We ran optB88-vdW//rev-vdW-DF2 on the reaction CH3OH* → CH2OH* + H* on Ir(211) precovered with 1.6 (Cp) per nm² (1.82 nm² cell) (remark: the same calculation in rev-vdW-DF2 missed its lab check on clean surfaces' barriers) and found that its forward activation barrier from the adsorbed reactant is 0.57 eV, its reverse activation barrier from the separately adsorbed products is 1.21 eV and its E_TS − E(gas-phase reactant) is -0.26 eV. We ran r2SCAN+rVV10 on a C atom (in a molecule with no bond to the surface; bonded to 3 H and C) of intact adsorbed Pt(MeCp)Me3 on hydroxylated α-Al2O3(0001) termination with 15.3 μ-OH/nm² (coverage 0.73 per nm²) and found that its smallest bond length d(C–H) is 1.09 angstrom, its d_max(C–H) is 1.10 angstrom, its r(C-C) is 1.49 angstrom and its height along the surface normal, measured from the adsorbate-free slab's topmost heavy atom is 3.2 angstrom. When a surface Al atom (bonded to 6 Al, and to F of the adsorbate; 0.3 Å above the adsorbate-free surface's top heavy atom) beside reacted SF6 (split into F3S (with no bond to the surface) and 3 × F (on Al)) on adsorbate-free Al (111) facet (coverage 0.91 per nm²) is calculated with PBEsol ΔSCF on r2SCAN+rVV10 geometries (remark: its lab check passed, but had no case like this; other products may be lower), the Al 2p3/2 core-level binding energy relative to E_F (calibrated against one experimental peak) is 72.91 eV and the ΔBE(Al 2p3/2) vs. the substrate peak is 0.27 eV. We ran HISS on the (H_i + Ca_Hf) complex in monoclinic hafnium dioxide [P21/c] (net spin 1 μB at charge +2 and 0 μB at charge +1) (remark: the same atoms are lower as another defect; the host itself traps this carrier about as well; this method missed its lab check) and found that its trap level E_t − E_v (+/2+) is 0.77 eV and its trap depth E_c − E_t (+/2+) is 5.81 eV. We ran hybrid DFT (HSE06) on the (Be_Si + B_Si) complex in 4H-silicon carbide (4H polytype, charge 0, spin 1/2, on the hexagonal site of Si and the hexagonal site of Si, about C1 symmetry, nucleus: B with 4 C at 1.60 to 1.91 Å, part of the defect, 3.54 Å from the atom with the most spin) (remark: the cell is far too small for this state) and found that its boron-11 quadrupole coupling constant (QCC) is 1.76 MHz, its EFG asymmetry (V_xx − V_yy)/V_zz is 0.21, its spin density integrated over the atom's Voronoi cell is 0.002 electrons and its l = 1 component of the spin population in the atom's PAW sphere is 0.002 electrons. When an O atom (neighbours Zn at 1.95 Å (which has 5 O), Ga at 1.95 Å (5 O), In at 2.06 Å (6 O); 2.4 Å from the defect) at interstitial H (charge -1; as H on metal; nearest metals Ga at 1.7 Å, In at 1.8 Å, Zn at 3.0 Å, In at 3.0 Å and Zn at 3.1 Å) in a-InGaZnO (In:Ga:Zn = 2:1:2) is calculated with r2SCAN ΔSCF (remark: not checked against measurements; a learned potential made the glass; usually not the lowest form at this charge; includes a lasting rearrangement of the glass; without the cell's charged background, about 0.2 eV higher per unit of positive charge), the ΔE_B(O 1s) with respect to the pristine-film O average is -0.63 eV. When transgranular (lattice) diffusion of Cu in fcc Rh is calculated with RPBE (remark: the same calculation in r2SCAN missed its lab check), the migration energy of the Cu–vacancy pair on Rh sites is 1.54 eV. We ran r2SCAN+rVV10 on a gain peak (mostly the O-H stretch of weakly hydrogen-bonded OH bonded to three Mg) in the infrared difference spectrum (after less before, reacting groups only, field normal to the surface, 20 cm-1 line width) of the step O-H* + Hf(NMe2)4 → O-Hf(NMe2)3* + HNMe2 on MgO(111) bearing 13.1 bridging OH per nm² (0.9 nm² cell) (remark: such values missed their lab check in r2SCAN+rVV10; the product may have lower forms) and found that its harmonic vibrational wavenumber ν̃ is 3891 cm^-1. We ran r2SCAN+rVV10 on one Co adatom on strained Cu(110) (ε_xx = ε_yy = +3%) and found that its shortest distance to an Cu atom at the transition state of the lowest-barrier hop is 2.32 angstrom, its vertical distance above the clean surface's outermost atom at the saddle of the minimum-barrier hop is 1.06 angstrom, its Bader charge at the saddle point for the most favorable hop is 0.17 e and its absolute Hirshfeld spin moment of the adatom at the saddle point of the easiest hop is 2.07 μ_B. We ran DFT (r2SCAN) on a Zn atom (bonded to 5 O at 1.89 to 2.32 Å) in a-InGaZnO (In:Ga:Zn = 5:1:3) (defect-free, quenched sample 5) (remark: such values missed their lab check; a learned potential made the glass) and found that its C_Q(⁶⁷Zn) is 24.7 MHz and its electric-field-gradient (EFG) asymmetry η is 0.73. We ran hybrid DFT (HSE06) on a Si atom (bonded to 3 Si at 2.35 to 2.45 Å; 0.0 Å from the defect's centre; 0.5 Å into the Si from the interface) at a Si dangling bond (backed by three Si) (charge -1; 0.5 Å into the Si from the interface) in a stack of SiO2 layer on the (001) surface of silicon (remark: one small model of the interface) and found that its ground-state IAO charge of Si is -0.30 e. When O_i in zinc telluride [F-43m] (in the lowest form on its migration path) is calculated with DFT (r2SCAN) (remark: not checked against measurements), the P_min (q = 0), lowest principal value of the elastic dipole tensor P_ij (P > 0 for expansion) is 2.0 eV, the intermediate eigenvalue of the elastic dipole tensor in charge state 0 (positive for lattice expansion) is 2.1 eV and the maximum eigenvalue of the elastic dipole tensor P_ij for q = 0 (positive = expansive) is 8.4 eV. We ran hybrid DFT (HSE06) on the (V_O + Sc_Hf) complex in ordered Hf0.5Zr0.5O2 [Pc] (polar orthorhombic phase, Hf and Zr in alternate (001) planes, charge 0, spin 1/2, on the O site with 2 Hf and 1 Zr at a mean 2.11 Å, about C1 symmetry) and found that its integrated spin density summed over all Hf sites is 0.17 electrons, its integrated spin density summed over all O sites is 0.35 electrons, its integrated spin density summed over all Sc sites is 0.20 electrons and its integrated spin density summed over all Zr sites is 0.28 electrons. When an O atom (bonded to 3 In and 1 Zn; 3.60 Å from the defect) at an O vacancy (charge +2; the missing O was bonded to 2 In, 1 Ga and 1 Zn; nearest metals In at 2.1 Å, Zn at 2.3 Å, Ga at 2.5 Å, In at 2.7 Å and In at 3.4 Å) in a-InGaZnO (In:Ga:Zn = 4:2:3) is calculated with DFT (r2SCAN) (remark: not checked against measurements; a learned potential made the glass; without the cell's charged background, about 0.2 eV higher per unit of positive charge; with the core hole its sign may differ), the O 1s binding energy shift in the initial-state approximation, relative to the O mean in the pristine film is 0.56 eV and the change in the atom's initial-state O 1s binding energy on introducing the defect is 0.14 eV. We ran RPBE on rescaled r2SCAN geometries on a free-standing 0.43 nm thick (10-11) film of TaSi2 [P6222] (11 atomic layers, both faces Si-terminated and cut 0.67 Å above the next Si layer) (remark: this method missed its lab check on elements' work functions) and found that its work function is 4.82 eV. When Al migration by the vacancy mechanism in NiSi2 [Fm-3m] (on Si's site, paired with a vacancy of Si) is calculated with RPBE on r2SCAN geometries (remark: not checked against measurements; an upper bound; activation energies built on it missed their lab check), the barrier to long-range 3D migration is 1.24 eV and the peak energy of the highest impurity–vacancy exchange step, measured from the most strongly bound impurity–vacancy pair is 1.04 eV. When the band of the Si-O stretch of OH bonded to Hf and Si (one mode per cell) at the reacting site after the step O-H* + HfBr4 → O-HfBr3* + HBr on OH-terminated α-cristobalite SiO2(101) with 4.9 single Si-OH groups per nm² (1.6 nm² cell) is calculated with DFT (PBEsol) (remark: such values missed their lab check in r2SCAN+rVV10; the product may have lower forms; less sure, as it couples to atoms that were held), the harmonic vibrational wavenumber ν̃ is 802 cm^-1. When the reaction Cu(Me-amd)* → Cu* + Me-amd* on Al-terminated θ-CuAl2(001) precovered with 6.8 CH3 per nm² (1.46 nm² cell, Me-amd: N,N'-dimethylacetamidinate) is calculated with harmonic transition-state theory on RPBE//rev-vdW-DF2 (remark: the saddle has no imaginary mode on a rigid slab; the surface itself rearranges; the layer rearranges into a higher form than its reference, and a lower one may exist; may be too fast, as any rise to the separated fragments isn't counted), the log10 of the unblocked reaction probability per gas-surface encounter at 300 °C (no blocking by the layer) is -1.5. We ran rev-vdW-DF2 on the band of the C-C stretch of CH3 bonded to C (mixed with the N-C stretch of CH2 bonded to C and N; the lower in wavenumber of 2 such; 2 modes per cell) at the reacting site after the step Si-H* + Hf(NEtMe)4 → Si-Hf(NEtMe)3* + HNEtMe on Si0.5Ge0.5(100)-(2×1), with one H on each dimer atom (1.2 nm² cell) (remark: not checked against measurements; one random arrangement of the alloy; the product may have lower forms) and found that its I_IR per cell (E ⊥ surface) is 5.6 km/mol. When an O atom (bonded to 1 In and 2 Ga; 2.79 Å from the defect) at interstitial H (charge -1; as a hydroxyl; nearest metals Ga at 2.4 Å, In at 2.7 Å, In at 2.8 Å, Ga at 2.8 Å and In at 3.0 Å) in amorphous In-Ga oxide (In:Ga = 2:1) is calculated with DFT (r2SCAN) (remark: not checked against measurements; a learned potential made the glass; it may ionize in a larger cell; metals trap two of the electrons, and in HSE06 such forms are almost never as stable as charge +1; without the cell's charged background, about 0.2 eV higher per unit of positive charge; with the core hole its sign may differ), the O 1s binding energy shift in the initial-state approximation, relative to the O mean in the pristine film is 0.09 eV and the change in the atom's initial-state O 1s binding energy on introducing the defect is -0.56 eV. When Ir_Mg in magnesium aluminum oxide spinel [Fd-3m] is calculated with DD-RSH-CAM, the emission FWHM at 300 K for electron capture in charge state +1 is 0.87 eV. When P_Be in wurtzite beryllia [P63mc] is calculated with hybrid DFT (HSE06) (remark: an unsure finite-size correction; the host's gap may be too narrow), the trap level E_t − E_v (5−/3−) is 8.65 eV and the trap depth E_c − E_t (5−/3−) is 0.92 eV. We ran hybrid DFT (HSE06) on Cd_Sn in tetragonal rutile stannic oxide (in its lowest form at each charge) (remark: not checked against measurements) and found that its relaxation volume at charge -1, Fermi level at the top of the valence band is 7.1 Å3 and its Ω_rel for q = -1 with E_F at the conduction-band minimum is -1.7 Å3. When the reaction Sc(cyclo[C(CH2)CHCHCHCH])(MeCp)2* → Sc(MeCp)2* + cyclo[C(CH2)CHCHCHCH]* on Al/Sc-terminated Al3Sc(111) is calculated with harmonic transition-state theory on optB88-vdW//rev-vdW-DF2 (remark: the same calculation in rev-vdW-DF2 missed its lab check on barriers; a bond is so stretched that an adsorbate may be little more than its pieces; an adsorbate's ring lies on the surface, and has nearly left its metal; the surface itself rearranges), the log10 of the forward rate coefficient in s⁻¹ at 200 °C is 9.2, the log10 of the forward rate coefficient in s⁻¹ at 300 °C is 9.9 and the log10 of the forward rate coefficient in s⁻¹ at 400 °C is 10.3. We ran hybrid DFT (HSE06) on O-deficient site (V_O) with 2 F added, close to the monoclinic HfO2(001)/a-SiO2 interface (2.5 Å into the monoclinic HfO2 from interface 1) (remark: one site in one model) and found that its total spin magnetization in charge state 0 is 0.00 μ_B. When an O atom (bonded to 3 Ga; 3.46 Å from the defect) (the lower in coupling of 2 such) at an O vacancy (charge +2; the missing O was bonded to 3 Ga; nearest metals Ga at 1.6 Å, Ga at 2.0 Å, Ga at 2.1 Å, Ga at 3.6 Å and Ga at 3.6 Å) in amorphous form of Ga2O3 is calculated with LAK on r2SCAN geometries (remark: such values missed their lab check; a learned potential made the glass; includes a lasting rearrangement of the glass), the ¹⁷O NMR quadrupolar coupling parameter C_Q is 5.67 MHz. When an O atom (bonded to 1 Ga and 2 Zn; 3.17 Å from the defect) at interstitial H (charge -1; as H on metal; nearest metals Zn at 1.6 Å, Zn at 1.9 Å, Zn at 2.7 Å, Ga at 2.9 Å and Zn at 3.3 Å) in a-InGaZnO (In:Ga:Zn = 1:3:6) is calculated with HSE06 on r2SCAN geometries (remark: such values missed their lab check; a learned potential made the glass; usually not the lowest form at this charge; includes a lasting rearrangement of the glass), the ¹⁷O NMR quadrupolar coupling parameter C_Q is 5.44 MHz. When the (Sn_Ga + Se_As) complex in zinc-blende gallium(III) arsenide [F-43m] (charge 0, atom: Se with 3 Ga at 2.46 Å and 1 Sn at 3.17 Å, part of the defect) is calculated with PBEsol ΔSCF on r2SCAN geometries (remark: such values missed their lab check, which had only other elements; one k-point can split like atoms by about 0.3 eV), the Se 3d core-level shift with respect to Se_As in the +1 charge state is -1.05 eV. When In_Hf near the a-HfO2/a-In3GaZn2O8 interface (5.6 Å into the amorphous HfO2 from interface 2, at a site bonded to 6 O) is calculated with hybrid DFT (HSE06) (remark: one site in one model; a metastable level; involves a charge at which the stack's own anions bond to each other; this method missed its lab check; includes rebonding), the ΔQ (+1/0) is 6.9 amu^½ Å. When the (N_O + N_O) complex in hexagonal lanthanum(III) oxide [P-3m1] (charge +4, at a 4-fold site of O, Ci but nearly C2h symmetry) is calculated with HSE06 at r2SCAN's lattice, the bond length r(N–N) in the defect center is 1.103 angstrom. We ran r2SCAN+rVV10 on one C atom on free-standing graphene with a Stone-Thrower-Wales defect (remark: r2SCAN+rVV10 missed the one such barrier measured; bonds of the sheet break open; a trap on the path costs more to leave; only between two bound sites, not for getting free; leaving the opening costs more; changing places with one of the sheet's atoms may be far easier) and found that its energy barrier from its landing spot through the sheet to the opposite side is 0.34 eV. We ran r2SCAN on HSE06 geometries on the (B_Al + B_Al) complex in wurtzite aluminum nitride (charge +1, spin 1/2, about C1 symmetry, nucleus: N with 1 B at 1.66 Å and 3 Al at 1.93 to 1.95 Å, 2.49 Å from the atom with the most spin) (remark: in a test radical the isotropic part was over 25% off the all-electron value) and found that its isotropic part of the nitrogen-14 hyperfine tensor is 17.6 MHz and its axial part b of the ¹⁴N hyperfine interaction (A∥ = a_iso + 2b) is 5.03 MHz.